HSE06 ΔSCF on r²SCAN+rVV10 geometries gives a surface Al atom (bonded to 4 O and F, and to O of the adsorbate; 1.8 Å below the adsorbate-free surface's top heavy atom) beside intact adsorbed H2O2 on amorphous Al2O3 surface at a coverage of 7.2 F atoms per nm² (coverage 0.90 per nm²) (remark: its lab check passed, but had no case like this; one small patch, and a learned potential made the glass; the surface is metastable, as it has a lower form; its calibration, in a metal, may not carry over; a bond of the surface opens) a binding energy Eb of the aluminum 2p3/2 level with respect to the vacuum level of the surface without adsorbates (calibrated to one measured line) of 81.88 eV.